Computed values

Within r2SCAN, V₂Ni₄Pt₃ [C2/m] is found to have an interband imaginary permittivity ε″ at 0.5 eV of 92, an interband imaginary permittivity ε″ at 0.75 eV of 59, an interband imaginary permittivity ε″ at 1 eV of 55, an interband imaginary permittivity ε″ at 1.25 eV of 61, an interband imaginary permittivity ε″ at 1.5 eV of 67 and an interband imaginary permittivity ε″ at 2 eV of 46.
BaZn₂In₉ [P6/mmm] was studied in r2SCAN, where its interband imaginary permittivity ε″ at 3 eV equals 8.5 and its interband imaginary permittivity ε″ at 5 eV equals 1.4.
Mg₈Ni₄B [Fd3̄m] was studied in r2SCAN, where its interband imaginary permittivity ε″ at 0.5 eV equals 117, its interband imaginary permittivity ε″ at 0.75 eV equals 42, its interband imaginary permittivity ε″ at 1 eV equals 35, its interband imaginary permittivity ε″ at 1.25 eV equals 39, its interband imaginary permittivity ε″ at 1.5 eV equals 36 and its interband imaginary permittivity ε″ at 2 eV equals 26.
La₂MgPd₃As₄ [P4̄m2] was studied in r2SCAN, where its interband imaginary permittivity ε″ at 0.5 eV equals 36, its interband imaginary permittivity ε″ at 0.75 eV equals 18, its interband imaginary permittivity ε″ at 1 eV equals 15, its interband imaginary permittivity ε″ at 1.25 eV equals 14, its interband imaginary permittivity ε″ at 1.5 eV equals 13 and its interband imaginary permittivity ε″ at 2 eV equals 15.